First-principles data

| formula | case | functional | remark | result |
|---|---|---|---|---|
| β-Si₃N₄(0001) surface with 6.0 NH₂ and 6.0 NH groups per nm² | surface N atom (bonded to H and Si, and to Si of the adsorbate; donating an H bond to N; level with the adsorbate-free surface's top heavy atom) beside the adsorbed product of the step N-SiH2(NEt2)* + NH2 → N-SiH(NH2)(NEt2)* + H (earlier: SiH2(NEt2)2 binds at N-H and loses NEt2 as HNEt2), at a coverage of 0.67/nm² | r²SCAN+rVV10 | the product may have lower forms | N–H bond length 1.02 angstrom; N–Si bond length 1.72 angstrom; length of the N-Si bond to the adsorbed species 1.70 angstrom; H···N distance as donor D in D–H···N 2.05 angstrom |
| aminated monoclinic HfO₂(001) with 3.8 × 10¹⁴ cm⁻² bridging NH₂ and 3.8 × 10¹⁴ cm⁻² bridging OH | surface N atom (bonded to 2 H and Hf, and to Hf of the adsorbate; donating an H bond to O; 0.6 Å above the adsorbate-free surface's top heavy atom) beside reacted Hf(NMe2)4 (turned into C8H25HfN4 (with H from the slab, on N and O)), at a coverage of 0.95/nm² | r²SCAN+rVV10 | the surface is metastable, as it has a lower form; other products may be lower | N–H bond length 1.02 angstrom; N–Hf bond length 2.24 angstrom; length of the N-Hf bond to the adsorbed species 2.29 angstrom; H···O distance as donor D in D–H···O 2.13 angstrom |
| adsorbate-free Pt (111) facet | N atom (in H3N2; bonded to 2 H and N, and to Pt of the surface) of the adsorbed product of the step N2H4 → NHNH2* + H* (N2H4 dissociates at a bond to H), at a coverage of 0.94/nm² | r²SCAN+rVV10 | the program warned about the relaxation's electronic state; the product may have lower forms | N–H bond length 1.02 angstrom; nitrogen–nitrogen bond length 1.44 angstrom; adsorbate–substrate bond distance d(N–Pt) 2.11 angstrom; height along the surface normal, measured from the adsorbate-free slab's topmost heavy atom 1.9 angstrom |
| AlN(10-10), with one NH2 on each top Al and one H on each top N | surface N atom (bonded to 2 H and Al, and to Sn of the adsorbate; donating an H bond to N; level with the adsorbate-free surface's top heavy atom) beside the adsorbed product of the step N-H* + Sn(NMe2)4 → N-Sn(NMe2)3* + HNMe2, coverage 1.08 per nm² | r²SCAN+rVV10 | the product may have lower forms | N–H bond length 1.02 angstrom; N–Al bond length 1.87 angstrom; length of the N-Sn bond to the adsorbed species 2.42 angstrom; H···N distance as donor D in D–H···N 2.22 angstrom |
| bare Ge(100), with buckled dimers (p(2×2)) | N atom (in H3N2; bonded to 2 H and N, and to Ge of the surface) of the adsorbed product of the step N2H4 → NHNH2* + H* (N2H4 dissociates at a bond to H), coverage 0.78 per nm² | r²SCAN+rVV10 | the product may have lower forms | N–H bond length 1.02 angstrom; nitrogen–nitrogen bond length 1.45 angstrom; adsorbate–substrate bond distance d(N–Ge) 2.16 angstrom; height along the surface normal, measured from the adsorbate-free slab's topmost heavy atom 1.3 angstrom |